Computed values

Crystal, Case, Method, Remark, Adsorption energy (negative if bound) [eV]
"AlCl3 adsorbed on bare α-quartz SiO2(0001), closed by siloxane bridges", "coverage 0.70 per nm², intact", r²SCAN+rVV10, "not checked against measurements; counts from the monomer, though the vapour can be largely dimers", -0.75